DFT results

HISS run on monoclinic IrP2(010) (P21/c, monoclinic), film thickness 5.8 Å finished: calculated bandgap energy = 1.1 eV [measured: bulk IrP2 (arsenopyrite, P21/c): optical gap = 1.1 eV (single crystal, 295 K, contains 0.24 wt% Sn and 0.006 wt% Cu, optical absorption)]
hybrid DFT (HSE06) run on monoclinic Ag3Ga2Sr(100) (C2/m, monoclinic), film thickness 14.8 Å finished: calculated bandgap energy = 0.0 eV
HSE12 run on monoclinic Ag2AsMn2S6(110) (C2/m, monoclinic), film thickness 15.2 Å (remark: not the ground state) finished: calculated bandgap energy = 0.0 eV
hybrid DFT (HSE06) run on orthorhombic Mo4NbTi (Cmmm, orthorhombic) finished: calculated bandgap energy = 0.0 eV
DFT (PBEsol) run on tetragonal Ag5CaMg(100) (I-4m2, tetragonal), film thickness 10.6 Å finished: calculated bandgap energy = 0.0 eV
HSE06+D3 run on orthorhombic Pd2S3 (Pmmn, orthorhombic) finished: calculated bandgap energy = 1.2 eV
N12-SX run on α-cristobalite O2Si(001) (P41212, tetragonal), film thickness 8.8 Å finished: calculated bandgap energy = 5.6 eV [measured: bulk O2Si (quartz, P3121): band gap = 9.0 eV (approximate)]
hybrid DFT (HSE06) run on tetragonal CuGa3Gd(100) (I4mm, tetragonal), film thickness 6.1 Å finished: calculated bandgap energy = 0.0 eV
HSE06+D3(BJ) run on ZnIn2S4 (R3m) finished: calculated bandgap energy = 1.1 eV [measured: ZnIn2S4 (phase not stated): optical gap = 2.58 eV (powder, direct Tauc plot, solvothermal in ethylene glycol at 120 C, diffuse reflectance)]
DFT (r2SCAN) run on tetragonal CuRh2W(100) (I4/mmm, tetragonal), film thickness 7.7 Å finished: calculated bandgap energy = 0.0 eV
MS1 run on Rb2KCu3AsP (R3m) finished: calculated bandgap energy = 1.6 eV
DFT (PBEsol) run on tetragonal NbNiO4 (I41md, tetragonal) finished: calculated bandgap energy = 0.3 eV